Calculated properties

* AgMg₂GaTe₄ [I4̄2m]: HSE06 V/N 32.3 Å^3/atom
* NiAuIn2 [P-3m1]: r²SCAN E_f -0.22 eV atom⁻¹
* Bi₂O₂S [Pnnm], W_Bi defect: the study of a defect in HSE06 (with r²SCAN's lattice and size correction) ionisation energy of the defect's deepest level with respect to the nearer band edge (HSE06) 0.59 eV
* KCuO [Cmcm]: an optimally tuned hybrid (PBE-based) short-range HFX fraction α_SR (tuned) 26.7 %, Wannier function spread (tuning orbital) 1.09 Å²